Calculated properties

crystal & space group & case & functional & remark & EA [eV] & experiment \\
\hline
ZrHfO4 & P21/m & (010) surface, 3.4 Å film & HSE06@PBE & - & 2.15 & - \\
(100)-oriented InGa$_{2}$PAs$_{2}$ surface & Imm2, No. 44 & 4.1 Å film & HSE06@PBE & - & 3.33 & - \\
In3PAsSb & P3m1 & (11-20) surface, 8.7 Å film & DFT-HSE06 & - & 3.70 & - \\
TiSnS4 & - & (110) film, about 8 Å thick (on the ordered crystal's own axes), with Te for the outermost S & DFT-PBEsol & - & 5.49 & - \\
germanium disulphide & - & neutral vacant Ge site in a sheet, 36-atom cell & DFT-PBE & - & 5.33 & - \\
β-plumbous oxide & - & ultrathin sheet, 2 layers & DFT (LDA) & - & 2.73 & - \\
alpha-LiAlO2 & R-3m & (11-20) surface, 12.7 Å film & DFT-HSE06 & - & 1.94 & - \\
(010)-oriented ordered Ga$_{0.2}$Al$_{0.8}$Sb surface & Imm2, No. 44 & 10.9 Å film & DFT-r2SCAN & - & 4.18 & - \\
aluminum monophosphide & - & (110)-oriented film, about 8 Å thick & r²SCAN+D4 & - & 4.27 & - \\
mercury(II) telluride & - & (110)-oriented film, about 7 Å thick, with Se for the outermost Te & DFT (LDA) & - & 4.87 & - \\
(010)-oriented BaPbSn$_{2}$S$_{4}$ surface & C2/m, No. 12 & 4.2 Å film & DFT-PBEsol & - & 2.45 & - \\
Ta2O5 & Cmmm & (010) surface, 13.1 Å film & DFT-r2SCAN & - & 4.49 & Ta2O5 (phase not stated): electron affinity = 3.3 eV \\
BAlAsSb & R3m & (11-20) surface, 3.9 Å film & DFT-r2SCAN & - & 3.97 & - \\
HfTiO4 & P21212 & (010) surface, 7.6 Å film & rVV10 & - & 4.10 & - \\
(101)-oriented nickelous oxide surface & P4$_{2}$/mmc, No. 131 & 9.7 Å film & PBEsol+U & - & 4.87 & NiO (Fm-3m): electron affinity = 1.8 eV (given as conduction band level) \\
(11$\bar{2}$0)-oriented InGaSbAs surface & R3m, No. 160 & 8.6 Å film & vdW-DF2 & - & 4.01 & - \\
chalcostibite CuSbS2 & Pnma & (010) surface, 9.6 Å film & DFT-HSE06 & - & 4.26 & CuSbS2 (Pnma): electron affinity = 3.43 eV (XPS) \\
(11-20)-oriented Li3AgPCl surface & R3m & 14.2 Å thick layer & DFT-r2SCAN & - & 2.62 & - \\
diantimony triselenide & Pnma, No. 62 & ultrathin sheet, 1 layer & r²SCAN+rVV10 & - & 4.32 & Sb2Se3 (Pnma): electron affinity = 4.15 eV \\
(010)-oriented Cd$_{2}$HgSTe$_{2}$ surface & Imm2, No. 44 & 4.5 Å film & DFT-PBEsol & - & 4.11 & - \\
(11$\bar{2}$0)-oriented Sn$_{2}$GeSeTe$_{2}$ surface & P3m1, No. 156 & 8.7 Å film & DFT-r2SCAN & - & 4.00 & - \\
Ge2SSe & - & neutral Se vacancy in a sheet, 32-atom cell & DFT-PBEsol & doubtful & 3.66 & - \\
BeZn3S3Se & R3m & (11-20) surface, 5.6 Å film & DFT (LDA) & - & 3.92 & - \\
indium(II) telluride & R3m, No. 160 & ultrathin sheet, 3 layers & HSE06@PBE & doubtful & 3.87 & - \\
SrBiS$_{2}$F & P4/nmm, No. 129 & ultrathin sheet, 2 layers & vdW-DF & - & 4.53 & - \\
(100)-oriented CdZn$_{2}$S$_{3}$ surface & I$\bar{4}$m2, No. 119 & 5.9 Å film & DFT (LDA) & - & 3.64 & - \\
NaLiAl2O4 & C2/m & (010) surface, 4.3 Å film & DFT-PBEsol & - & 2.54 & - \\
hafnium(IV) oxide & - & (100)-oriented film, about 8 Å thick & optB88-vdW & - & 3.35 & - \\
Ge$_{2}$BiSb$_{3}$Te$_{8}$ & Pm, No. 6 & ultrathin sheet, 1 layer & rev-vdW-DF2 & doubtful & 4.41 & - \\
(001)-oriented silver diphosphide surface & P2$_{1}$/c, No. 14 & 7.2 Å film & PBE+D3 & - & 5.07 & - \\
(11$\bar{2}$0)-oriented CuPt-ordered In$_{0.5}$Ga$_{0.5}$P surface & - & 4.0 Å film & DFT (LDA) & - & 4.53 & - \\
(10$\bar{1}$0)-oriented potassium aluminium molybdate surface & P$\bar{3}$m1, No. 164 & 9.7 Å film & DFT-PBE & - & 5.74 & - \\